beta-Ga2O3 (C2/m), Be incorporated on the Ga sublattice adjacent to Mg incorporated on the Ga sublattice, defect charge -1, S = 1/2, Ga positions (4 × O, d_avg = 1.84 Å) and (6 × O, d_avg = 2.00 Å), ~C1 point symmetry by r2SCAN on HSE06 geometries → total net spin on beryllium atoms -0.01 electrons, total net spin on gallium atoms -0.01 electrons, total net spin on magnesium atoms 0.00 electrons, total net spin on oxygen atoms 1.03 electrons